Simulation summary

According to LAK on r²SCAN geometries, a Ga atom (bonded to 4 O; 3.31 Å from the defect) at an O vacancy holding one H (charge +1; as H on metal; the missing O was bonded to 1 In and 3 Zn; nearest metals In at 2.0 Å, Zn at 2.1 Å, Zn at 2.2 Å, Zn at 2.7 Å and Zn at 3.2 Å) in amorphous 3:1:1 indium-gallium-zinc oxide (remark: such values missed their lab check; a learned potential made the glass) has a nuclear quadrupole coupling constant C_Q of ⁷¹Ga of -23.6 MHz.
According to PBEsol on rescaled r²SCAN geometries (VASP), substitutional As on the In site at the (111) intrinsic stacking fault in indium(III) phosphide (InP) (space group F-43m) (charge 0, relative to its site in the bulk) (remark: not checked against measurements) has a relative energy of the site with local hexagonal stacking 0.4 Å from the fault midplane on the cation-face side of -0.074 eV and an E_site (hexagonal stacking, 3.0 Å from the fault midplane toward the anion face) of -0.014 eV.
At the PBEsol (partly with r²SCAN force constants) + T-matrix and Boltzmann transport level, Cu in an interstitial position in zinc-blende aluminum arsenide (space group F-43m) (charge +1, no free-carrier scattering, 1e20 defects/cm³) (remark: the same calculation in r2SCAN missed its lab check on dopants that give free carriers; the defect's scattering is probably a little low) shows a lattice thermal conductivity κL at 300 K for a boundary mean free path of 20 nm of 5.85 W/(m K), a lattice thermal conductivity κL at 300 K for a boundary mean free path of 100 nm of 11.0 W/(m K) and a lattice thermal conductivity κL at 300 K for a boundary mean free path of 1000 nm of 18.3 W/(m K).
At the rev-vdW-DF2 level, the reaction CH3N(CH3)CH2CHN(CH2)CH3* → CH3N(CH3)CH2CN(CH2)CH3* + H* on Al/Co-terminated CoAl(110) shows a stretched C-H bond length in the TS geometry (bond breaking) of 1.64 Å, an abs(ν_imag) at the TS, rigid slab of 716 1/cm, a q_ads(TS), net Bader charge of -1.34 e and a ΔE_ZPE‡ for the forward reaction of -0.19 eV.